crystal; method; remark; free energy of adsorption with harmonic vibrational contributions at 200 °C and 10 Pa [eV]; free energy of adsorption with harmonic vibrational contributions at 300 °C and 10 Pa [eV]; free energy of adsorption with harmonic vibrational contributions at 400 °C and 10 Pa [eV]
MoOCl₃* on tetragonal MoSi₂(110) (Mo/Si termination); r2SCAN+rVV10//rev-vdW-DF2; the same calculation in rev-vdW-DF2 missed its lab check on binding energies; -3.12; -2.81; -2.50